According to r2SCAN meta-GGA, Ca3Gd4O9 (space group R3) has a mean on-site interatomic force constant (IFC) for Ca of 122 N/m, a mean on-site interatomic force constant (IFC) for Gd of 249 N/m and a mean on-site interatomic force constant (IFC) for O of 136 N/m.